{"compound": "β-Si3N4(0001) with 6.0 × 10^14 cm⁻² NH2 and 6.0 × 10^14 cm⁻² NH", "system": "etch step (*N)2SiF2 + H(g) → (*N)SiF2• + *NH (H• breaking the Si-N back bond, from the N side; once the site has reacted with 1 HF; the site also has a dative bond to *NH2), 1.50 nm² slab cell", "method": "r²SCAN+rVV10", "remark": "its electronic state is in doubt", "bond distance of the new N–H bond in the final state [Å]": 1.01}